Simulation summary

Crystal & Space group & System & Method & Result & measured \\
\hline
orthorhombic Ca1 Cu1 O2 & #65 & - & TM & density of states within about 0.2 eV of the Fermi level 0.274 states/eV per atom & - \\
TaRh2 & Immm & - & AM05 & density of states within about 0.2 eV of the Fermi level 1.123 states/eV per atom; mean Fermi velocity 3.037 10⁵ m/s & - \\
hexagonal Cu5 W1 & #189 & in the WNi$_{5}$ lattice & LDA & density of states within about 0.2 eV of the Fermi level 0.319 states/eV per atom & - \\
rhombohedral nickelous oxide & #160 & - & MVS & density of states within about 0.2 eV of the Fermi level 0.654 states/eV per atom; spin polarisation near the Fermi level -98.48 %; largest spin moment on one atom 1.602 μB & NiO (rock salt, Fm-3m): ordered moment 2 μB (for Ni) \\
monoclinic Au1 Cu1 Ni1 Sr1 & #6 & under biaxial strain of +0.5% in the (100) plane & LDA & density of states within about 0.2 eV of the Fermi level 0.449 states/eV per atom; energy relative to the unstrained cell 0.413 meV/atom; mean in-plane stress, positive in tension 0.634 GPa & - \\
tetragonal Bi1 Nb2 Sb1 Ti2 & #107 & - & TPSS & density of states within about 0.2 eV of the Fermi level 0.774 states/eV per atom & - \\
rhombohedral Pb4 Pd3 & #166 & in the Pd$_{3}$Sn$_{4}$ lattice & r2SCAN & density of states within about 0.2 eV of the Fermi level 0.365 states/eV per atom & - \\
NbSiSe & P4/nmm & - & LDA (VWN) & density of states within about 0.2 eV of the Fermi level 0.447 states/eV per atom & - \\
tetragonal Ag1 In8 & #139 & pressurized to 6 GPa & BLYP & density of states within about 0.2 eV of the Fermi level 0.409 states/eV per atom & - \\
hexagonal Cs1 I3 Ti1 & #194 & under biaxial strain of +1% in the (10$\bar{1}$0) plane & LDA & density of states within about 0.2 eV of the Fermi level 0.832 states/eV per atom; spin polarisation near the Fermi level 83.31 %; largest spin moment on one atom 1.179 μB & - \\
WC-type molybdenum monocarbide & - & [1$\bar{1}$00] axis strained uniaxially by +2% & r2SCAN & density of states within about 0.2 eV of the Fermi level 0.201 states/eV per atom; mean Fermi velocity 5.750 10⁵ m/s; energy relative to the unstrained cell 7.273 meV/atom; uniaxial stress, positive in tension 11.06 GPa & - \\
Sc6RuSe2 & P-62m & - & PBEsol & density of states within about 0.2 eV of the Fermi level 0.982 states/eV per atom & - \\